Simulation summary

Q: What does r2SCAN+rVV10 give for RbBi2Br7 (P-1) (remark: without LO-TO splitting)?
A: The highest phonon wavenumber at q = 0 (without LO–TO splitting) is 198 1/cm.

Task: estimate the DFT-r2SCAN result for IO2F (C2) (remark: without LO-TO splitting).
Answer: highest phonon wavenumber at q = 0 (without LO–TO splitting) 879 1/cm